Simulation summary

Task: estimate the LAK on r2SCAN geometries result for an H atom (neighbours Zn at 1.75 Å (which has 4 O); nearest O at 2.52 and 2.56 Å) with the most spin in its sphere at interstitial H (charge 0; as H on metal; nearest metals Zn at 1.8 Å, Zn at 2.3 Å, In at 3.2 Å, Ga at 3.2 Å and In at 3.3 Å) in amorphous InGaZnO4 (remark: a learned potential made the glass; the structure isn't a minimum in HSE06; this form is never the stable one in HSE06).
Answer: ¹H a_iso 1027 MHz, ¹H hyperfine coupling tensor principal component (smallest in magnitude) 1025 MHz, ¹H hyperfine interaction along the principal axis of second-strongest coupling 1028 MHz and principal value of A(¹H) with the largest magnitude 1029 MHz